DFT results

- shandite Sn2Ni3S2, Te_{S}, 1/8 substitution: DFT-PBEsol (remark: doubtful) electronic density of states near the Fermi level (within about 0.4 eV) 0.499 states/eV per atom
- B20 PtAl (P213), neutral N interstitial, 32-atom cell: DFT-r2SCAN electronic density of states near the Fermi level (within about 0.4 eV) 0.187 states/eV per atom
- Ru2NbVO8 (Immm): DFT (LDA) electronic density of states near the Fermi level (within about 0.4 eV) 0.628 states/eV per atom, spin polarisation in the vicinity of the Fermi level -0.75 %, largest local magnetic moment (spin contribution) 0.324 μ_B
- SnTiS2Se2 (P2/m), Al_{Sn}, 1/4 substitution: rev-vdW-DF2 electronic density of states near the Fermi level (within about 0.4 eV) 0.320 states/eV per atom
- Ga-Ni-Al compound GaNi2Al (Fm-3m), Al_{Ni}×, 32 atoms/cell: rVV10 electronic density of states near the Fermi level (within about 0.4 eV) 0.391 states/eV per atom
- Si6C5Ge (P1), Bi_{Ge}, 1/4 substitution: DFT (LDA) electronic density of states near the Fermi level (within about 0.4 eV) 0.078 states/eV per atom
- D022 NbPd3 (I4/mmm), neutral Nb vacancy, 36-atom cell: DFT-r2SCAN electronic density of states near the Fermi level (within about 0.4 eV) 0.520 states/eV per atom
- Ta3V3B4 (tantalum vanadium boride) (P2/m), Va_{B}× (site 1 of 2), 30 atoms/cell: DFT-r2SCAN electronic density of states near the Fermi level (within about 0.4 eV) 0.424 states/eV per atom
- FePtSi4 (iron platinum silicide) (R-3m): DFT-PBEsol electronic density of states near the Fermi level (within about 0.4 eV) 0.410 states/eV per atom
- SnGe6Si (P3m1), V_{Sn}×, 32 atoms/cell: DFT-r2SCAN electronic density of states near the Fermi level (within about 0.4 eV) 0.181 states/eV per atom
- MgSc4CdAl2 (R-3m), In substituting for Mg, 1 in 4: DFT-r2SCAN electronic density of states near the Fermi level (within about 0.4 eV) 0.632 states/eV per atom
- V2CoNiSi2 (vanadium cobalt nickel silicide) (R3m): LAK (remark: doubtful) electronic density of states near the Fermi level (within about 0.4 eV) 0.587 states/eV per atom, spin polarisation in the vicinity of the Fermi level 79.40 %
- NbMo3Se8 (niobium molybdenum selenide) (P-6m2), Ta_{Nb}, 1/4 substitution: DFT (LDA) electronic density of states near the Fermi level (within about 0.4 eV) 0.217 states/eV per atom
- GaInNAs (Pm): DFT-PBE electronic density of states near the Fermi level (within about 0.4 eV) 0.114 states/eV per atom, ΔE_mix vs. Pmn21 In2NAs and Pmn21 Ga2NAs 6.143 meV/atom
- Cd4SO3 (Pm-3m): DFT-PBEsol (remark: doubtful) electronic density of states near the Fermi level (within about 0.4 eV) 0.024 states/eV per atom
- YCl (yttrium chloride), S_{Cl} in a sheet, dopant: S, 12.5%: DFT (LDA) (remark: doubtful) electronic density of states near the Fermi level (within about 0.4 eV) 1.108 states/eV per atom
- Ti2PtNiSi4 (titanium platinum nickel silicide) (Pm), Bi_{Si} (site 2 of 4), dopant: Bi, 25%: RPBE electronic density of states near the Fermi level (within about 0.4 eV) 0.708 states/eV per atom
- Bi3Se4 (bismuth selenide), free-standing 2D crystal: DFT-r2SCAN electronic density of states near the Fermi level (within about 0.4 eV) 0.331 states/eV per atom
- K2TaCl6 (potassium tantalum chloride) (I4/mmm): DFT-PBE (remark: doubtful: the average over energy may be far from the value at the Fermi level itself, and can even change the other way) electronic density of states near the Fermi level (within about 0.4 eV) 0.539 states/eV per atom
- TaMoS4 (tantalum molybdenum sulfide) (P-6m2), at a (0001) biaxial strain of -1.2%: r²SCAN+rVV10 electronic density of states near the Fermi level (within about 0.4 eV) 0.318 states/eV per atom
- In4Te3 (indium telluride) (R-3m), Cl_{Te} (site 2 of 2), dopant: Cl, 16.7%: optB86b-vdW electronic density of states near the Fermi level (within about 0.4 eV) 0.363 states/eV per atom
- tetragonal LaC2 (I4/mmm), N substituting for C, 1 in 16: DFT-PBE electronic density of states near the Fermi level (within about 0.4 eV) 0.350 states/eV per atom
- ZrN (I4/mmm), V substituting for Zr, under +3% of biaxial strain in the (001) plane, 1 in 16: DFT-PBE electronic density of states near the Fermi level (within about 0.4 eV) 0.368 states/eV per atom, spin polarisation in the vicinity of the Fermi level 3.90 %, net spin magnetic moment per cell 1.214 μ_B, largest local magnetic moment (spin contribution) 1.634 μ_B
- YB2C2 (C2/m): SCAN electronic density of states near the Fermi level (within about 0.4 eV) 0.165 states/eV per atom